Simulation summary

Formula  Space group  Functional  Remark  Energy of mixing ΔE_mix (reference states: PbSO3 and BaSO3, both in space group Pnma) [meV/atom]
PbBa3S4O12  Pm  SevenNet-l3i5 (machine-learned potential)  -  -2.927
Pb3BaS4O12  Pm  optB88-vdW  doubtful: it includes the strain energy of another functional's geometry  3.920